r²SCAN+rVV10 predicts that a surface O atom (bonded to 2 Si, and to Hf of the adsorbate; 0.5 Å below the adsorbate-free surface's top heavy atom) beside intact adsorbed Hf(OMe)4 on F/a-SiO$_{2}$ at 4.1 F atoms nm⁻² (coverage 0.69 × 10¹⁴ cm⁻²) (remark: one small patch, and a learned potential made the glass; the surface is metastable, as it has a lower form; at best metastable, as a reacted form is lower) has a d$_{min}$(O–Si) of 1.61 Å, a length of the longest oxygen–silicon bond of 1.82 Å and an O–Hf(ads) bond length of 2.17 Å.